First-principles data

Within r2SCANh, Ba$_{23}$CuW$_7$ReO$_{48}$ (space group No. 216) is found to have a net moment of 0.00 μB/atom.
Within DFT (r2SCAN), Ti5Al4Si (space group P4/m) is found to have a net moment of 0.00 μB/atom.
CsSc10Te12 (space group P-3) was studied in DFT (r2SCAN), where its net moment equals 0.00 μB/atom.
Zr$_3$Ti$_2$Si$_3$ (zirconium titanium silicide) (space group No. 62) was studied in DFT (r2SCAN), where its net moment equals 0.00 μB/atom.
GdIn$_{17}$SnSe$_8$S$_9$ (space group No. 156) was studied in r2SCAN+rVV10 (remark: the magnetic order is undecided), where its net moment equals 0.19 μB/atom.
Within r2SCAN+rVV10, Cs$_2$PbSnTe$_4$ (cesium lead tin telluride) (space group No. 2) is found to have a net moment of 0.00 μB/atom.
Within hybrid DFT (HSE06), stannite Cu2CdGeSe4 (space group I-42m) is found to have a net moment of 0.00 μB/atom.
Within r2SCAN+rVV10, the Ba-Ti-Bi compound Ba$_4$TiBi$_4$ (space group No. 218) is found to have a net moment of 0.00 μB/atom.
Ba$_3$Si$_4$S (space group No. 140) was studied in DFT (r2SCAN), where its net moment equals 0.00 μB/atom.
Within r2SCAN+rVV10, La$_{16}$CoTe$_{15}$ (lanthanum cobalt telluride) (space group No. 229) is found to have a net moment of 0.00 μB/atom.
Within r2SCANh, Sr$_{11}$EuBi$_{12}$Cu$_{12}$S$_{36}$ (space group No. 6) (remark: the magnetic order is undecided) is found to have a net moment of 0.10 μB/atom.
Within DFT (r2SCAN), the Mn-Ni-Au compound Mn$_3$Ni$_{12}$Au (space group No. 123) is found to have a net moment of 1.18 μB/atom.
Ca2MgMn2(CN2)5 (space group C2/m) was studied in r2SCANh, where its net moment equals 0.00 μB/atom.
Within r2SCAN+rVV10, ReI$_3$ (rhenium iodide) (space group No. 11) is found to have a net moment of 0.00 μB/atom.
Within DFT (r2SCAN), orthorhombic SiAs2 (space group Pbam) is found to have a net moment of 0.00 μB/atom.
Within DFT (r2SCAN), the Ce-Cu-Ga compound Ce$_2$CuGa$_3$ (space group No. 191) is found to have a net moment of 0.01 μB/atom.
Ca$_8$Gd$_{15}$AuO$_{32}$ (calcium gadolinium gold oxide) (space group No. 166) was studied in hybrid DFT (HSE06) (remark: the magnetic order is undecided), where its net moment equals 0.34 μB/atom.
Within r2SCANh, BaMg$_5$Ge$_3$ (barium magnesium germanide) (space group No. 62) is found to have a net moment of 0.00 μB/atom.
Hf2C (space group P-3m1) was studied in DFT (r2SCAN), where its net moment equals 0.00 μB/atom.
Within DFT (r2SCAN), Ti$_5$CN$_3$ (space group No. 146) is found to have a net moment of 0.00 μB/atom.
Within DFT (r2SCAN), KInNb$_2$B$_4$O$_{12}$ (space group No. 7) is found to have a net moment of 0.00 μB/atom.
SrCa$_2$GeI$_2$ (space group No. 5) was studied in r2SCAN+rVV10, where its net moment equals 0.00 μB/atom.
Cu3ScS3 (space group P-31m) was studied in DFT (r2SCAN), where its net moment equals 0.00 μB/atom.
K$_3$La(O$_2$)$_3$ (space group No. 198) was studied in HSEsol, where its net moment equals 0.00 μB/atom.